DFT results

- (001) BiCa$_2$Na$_3$O$_6$ surface (Fddd), 14.9 Å slab: PBEsol specific surface energy 1.0 J/m²
- WMoTa$_2$Si$_2$C$_6$ (Cm): PBEsol atomic volume 12 A^3/atom